Computed values

Compound & System & Method & Remark & Ru 3d5/2 core-level binding energy relative to E_F (calibrated against one experimental peak) [eV] & Ruthenium 3d5/2 core-electron binding energy shift (ΔCEBE) from the same level in the substrate [eV] & Ru 3d5/2 initial-state shift vs. the substrate line [eV] & Screening component of the substrate-referenced ruthenium 3d5/2 binding-energy shift [eV] \\
\hline
bare Ru(0001) & surface Ru atom (bonded to 9 Ru, and to Ru of the adsorbate; level with the adsorbate-free surface's top heavy atom; one of 3 alike) beside the adsorbed product of the step RuCp2 → Ru(C5H5)* + C5H5*, coverage 0.99 per nm² & r2SCAN ΔSCF on r2SCAN+rVV10 geometries & its lab check passed, but had no case like this; the product may have lower forms & 279.84 & -0.15 & -0.11 & -0.04 \\